Calculated properties

Formula  Space group  System  experiment  Method  Remark  Surface formation energy [J m⁻²]
RuBe2Si  P4/mmm  (110) surface  -  GGA-PBEsol  -  1.80
BaLaN3Nb2O3(101) slab  P1, #1  -  -  r²SCAN  perhaps lowered by a distortion  1.26
Cd2HgMg4Sb16Zn(100) slab  I222, #23  -  -  r²SCAN+rVV10  -  0.47
Cs8Pt(100) slab  I4/m, #87  -  -  r²SCAN  -  0.08
Al6Ba4O16W(101) slab  I-4m2, #119  -  -  r²SCAN  may be polar  1.19
Ca2Ga2O5  Ima2  (101) surface  -  r²SCAN  may be polar  1.54
FeCoGe2  P21  (10-1) surface  -  r²SCAN  -  1.14
F4InTb(0001) slab  P3m1, #156  -  -  r²SCAN  -  0.00
Na2LaSbS4  C2  (10-1) surface  -  r²SCAN+rVV10  -  0.62
NbSb3O7  P-1  (110) surface  -  r²SCAN  perhaps lowered by a distortion  0.56
Ni7O8(100) slab  Fm-3m, #225  -  -  r²SCAN  may be polar  1.20
Sc2Si3(120) slab  Fdd2, #43  -  -  r²SCAN  -  1.10
ordered Ga0.5Al0.5Bi(112) slab  P-4m2, #115  -  -  r²SCAN  -  0.44
In4MgN5(210) slab  I-4, #82  -  -  r²SCAN+rVV10  -  1.65
Cs2Sn2Te5(11-1) slab  C2/c, #15  -  -  r²SCAN+rVV10  -  0.21
Cs4S11Ta2(010) slab  Pca21, #29  -  -  r²SCAN+rVV10  -  0.26
O6Sr2TaTi(110) slab  Fm-3m, #225  -  -  r²SCAN+rVV10  -  1.70
O2Ti(112) slab  Pbcn, #60  -  O2Ti (rutile, P42/mnm): mean surface energy 2.2 J/m² (calorimetry)  r²SCAN  -  1.01
Al6BrFNa4O24Si6Tl4(110) slab  P2, #3  -  -  r²SCAN  -  0.91
Sc3SrTe6(10-1) slab  C2/m, #12  -  -  GGA-PBEsol  -  0.40
Ag3Ga2InSe6(103) slab  I-4, #82  -  -  r²SCAN+rVV10  -  0.48
GaNO2Zn2(10-11) slab  R3m, #160  -  -  r²SCAN  may be polar  1.48
AsIn3Te3(511) slab  Cm, #8  -  -  r²SCAN+rVV10  -  0.51
Ag11B4Li2Sc(0001) slab  P-3m1, #164  -  -  r²SCAN  -  0.59